Task: estimate the r2SCAN with spin–orbit coupling result for BaPd2P4 (I4/mmm) (relaxed using the r2SCAN functional).
Answer: specific Sharvin conductance, (001) plane 0.200 ×10¹⁵ S/m², specific Sharvin conductance, (100) plane 0.244 ×10¹⁵ S/m², specific Sharvin conductance, (110) plane 0.260 ×10¹⁵ S/m², specific Sharvin conductance, (101) plane 0.233 ×10¹⁵ S/m² and specific Sharvin conductance, (111) plane 0.243 ×10¹⁵ S/m²

Task: estimate the r2SCAN-D4//ωB97X-D3(BJ) result for the gas-phase dissociative electron attachment e⁻ + MoCl5(NHMe) → MoCl5⁻ + NHMe (remark: not checked against measurements).
Answer: 0 K thermochemical threshold energy -2.29 eV